DFT results

When HfAu3 in Pmmn, #59 is calculated with SCAN, the lattice constant a is 4.781 Å, the lattice constant b is 6.006 Å and the lattice constant c is 4.867 Å. When tetragonal CsAuCl3 perovskite in I4/mmm, #139 is calculated with HSEsol, the lattice constant a is 7.416 Å and the lattice constant c is 10.895 Å. Experimentally, it has a = 7.49, c = 10.87 Å (tetragonal perovskite superlattice). When Sc5Ge3 in P6_3/mcm, #193 is calculated with vdW-DF-cx, the lattice constant a is 7.885 Å and the lattice constant c is 5.824 Å. In experiments on Sc5Ge3 (P63/mcm), a = 7.94, c = 5.88 Å (hexagonal). When rock-salt EuSe is calculated with HSE06 hybrid DFT, the lattice constant a is 6.213 Å. In experiments on it, a = 6.17 Å (rock-salt).